Formula & System & Method & Remark & Result \\
\hline
oxygen interstitial near the heterointerface of an amorphous HfO$_{2}$ film on amorphous In$_{3}$GaZn$_{2}$O$_{8}$ & 5.8 Å into the amorphous In3GaZn2O8 from interface 2, bonded to 1 O at charge +2, bonded to 1 Ga + 2 In + 1 Zn at charge -2 & HISS & one site in one model; a metastable level in HSE06; the defect moves or rebonds away from this site; not converged with the cell's size; the same calculation in HSE06 missed its lab check & ε(+1/0) − E$_{VBM}$, a-In$_{3}$GaZn$_{2}$O$_{8}$ 1.14 eV; ε(-1/-2) − E$_{VBM}$, a-In$_{3}$GaZn$_{2}$O$_{8}$ 1.73 eV \\
a-Al$_{2}$O$_{3}$/a-In$_{3}$GaZn$_{2}$O$_{8}$ interface with a nearby indium vacancy & a-In$_{3}$GaZn$_{2}$O$_{8}$ side of interface 1, d = 2.3 Å & hybrid DFT (HSE06) & one site in one model; the glass itself may hold the carrier; includes a wider rearrangement of the stack; this method missed its lab check & ε(0/-1) − E$_{VBM}$, a-In$_{3}$GaZn$_{2}$O$_{8}$ 1.57 eV; ε(-1/-3) − E$_{VBM}$, a-In$_{3}$GaZn$_{2}$O$_{8}$ 2.00 eV \\